Computed values

Within HSE06 ΔSCF on r²SCAN+rVV10 geometries, a Br atom (in Br3Hf; bonded to Hf) of reacted HfBr4 (split into Br3Hf (on N) and Br (on Si)) on amorphous Si3N4 with 4.3 NH2 and 4.3 NH per nm² (coverage 0.86 per nm²) (remark: its lab check passed, but had no case like this; one small patch, and a learned potential made the glass; the surface is metastable, as it has a lower form; other products may be lower) is found to have a core-level Br 3d5/2 binding energy (from the vacuum level of the adsorbate-free surface, calibrated to one measured line) of 72.65 eV.
Within PBEsol, Ga<sub>2</sub>O<sub>3</sub> (gallium oxide) (C2/m) (β-Ga2O3 structure, b < c < a, β = 104°, uniaxial tensile stress along [001]) is found to have a true tensile stress (at 7.5% tensile strain) of 11.9 GPa, a true tensile stress (at 7.8% tensile strain) of 11.6 GPa, a true tensile stress (at 8.1% tensile strain) of 10.6 GPa, a true tensile stress (at 8.8% tensile strain) of 8.58 GPa and a true tensile stress (at 10% tensile strain) of 7.18 GPa.
The reaction O-SiMe3* + NH3 → O-H* + SiMe3(NH2) (inhibitor's displacement; following O-H* + SiMe3(NMe2) → O-SiMe3* + HNMe2; the grafted Si is bonded to one O of the surface) on α-cristobalite SiO2(101) with 4.9 single silanols per nm² (1.63 nm² cell) was studied in transition-state theory on rev-vdW-DF2//r²SCAN+rVV10 (remark: not checked against measurements; a higher saddle may lie on the way), where its log10 of the rate of crossing the barrier in s⁻¹ (from the gas at 1 Torr, per free site, 100 °C) equals -13.4, its log10 of the rate of crossing the barrier in s⁻¹ (from the gas at 1 Torr, per free site, 200 °C) equals -10.3, its log10 of the rate of crossing the barrier in s⁻¹ (from the gas at 1 Torr, per free site, 300 °C) equals -8.2, its log10 of the rate of crossing the barrier in s⁻¹ (from the gas at 1 Torr, per free site, 400 °C) equals -6.8, its log10 of the rate constant of crossing the barrier in s⁻¹ (from the adsorbed state, 100 °C) equals -11.2 and its log10 of the rate constant of crossing the barrier in s⁻¹ (from the adsorbed state, 200 °C) equals -6.4.
Within optB88-vdW//rev-vdW-DF2, NHNH* on the N-terminated ε-TaN(10-11) surface (remark: the same calculation in rev-vdW-DF2 missed its lab check on binding energies) is found to have a harmonic free energy of adsorption at 10 Pa (200 °C) of -3.21 eV, a harmonic free energy of adsorption at 10 Pa (300 °C) of -2.94 eV and a harmonic free energy of adsorption at 10 Pa (400 °C) of -2.68 eV.
Within r²SCAN+rVV10, HF at the mono-H-terminated Ge(110) surface, one H per topmost Ge (adsorbed as the whole molecule, 0.74 per square nanometre) is found to have a shortest nonbonded distance from adsorbate H to surface H of 1.68 Å and a largest change in F-H bond length on adsorption of 0.010 Å.
Within optB88-vdW//rev-vdW-DF2, an adlayer of atomic Si on Si/Ti-terminated C54-TiSi2(131) (axes a < b < c) (periodic surface cell of 1.11 square nanometres) (remark: not checked against measurements; the surface itself rearranges; at best metastable in rev-vdW-DF2) is found to have a mean formation energy per adsorbate (18.1 per nm², against SiH4(g) and H2(g)) of 0.07 eV.
the reaction CH<sub>2</sub>C(CH)O* + O* → CH<sub>2</sub>C(C)O* + OH* on the Pt(111) surface was studied in optB88-vdW//rev-vdW-DF2 (remark: not checked against measurements), where its reaction energy (each species adsorbed separately) equals 0.02 eV.
Ir(EtCp)(CO)2 adsorbed on Ir(111) was studied in rev-vdW-DF2, where its zero-point energy change on adsorption equals -0.07 eV, its net Bader charge on the adsorbate equals -0.17 e, its work function change on adsorption (one adsorbate per 1.61 nm²) equals -0.55 eV and its highest harmonic wavenumber of the adsorbate equals 3028 cm-1.
Within HSE06, Co on Si's site in 4H-SiC (P63mc) (on the hexagonal site of Si, net spin 0 μB at charge +1 and 1 μB at charge 0) is found to have a mass-weighted displacement ΔQ between the charge states (+1/0) of 0.90 amu^½ Å and a largest displacement of an atom between the charge states (+1/0) of 0.12 Å.
The reaction Si-O + H2 → Si-H + H-O of one molecule with one Si-O bond in low-k organosilicate glass (SiCOH) with a 1:1 CH3:Si ratio (Si<sub>22</sub>C<sub>22</sub>O<sub>33</sub>H<sub>66</sub> supercell) (at one 1.64 Å bond picked as typical, with the attacked Si bonded to 2 O and 2 C, and the leaving O to 2 Si at an angle of 149° to the bond, before the molecule comes) was studied in r²SCAN+rVV10 (remark: the glass is a bond-switching model), where its Bader charge of the attacked Si equals 3.04 e and its Bader charge of the leaving O equals -1.65 e.
Within r²SCAN+rVV10, ZrO<sub>2</sub>:La,F (antipolar Pbca, La = 12.5% of cations, F = 6.25% of anions) (unstressed, disorder represented by a single Zr<sub>28</sub>La<sub>4</sub>O<sub>60</sub>F<sub>4</sub> quasirandom cell) (remark: not checked against measurements) is found to have an energy relative to the polar Pca21 phase of -3.5 meV per formula unit.
the Σ67 (337)[1-10] symmetric tilt grain boundary in rock-salt HfN was studied in RPBE (remark: not checked against measurements; may depend on the cell's size), where its work of separation equals 2.14 J/m².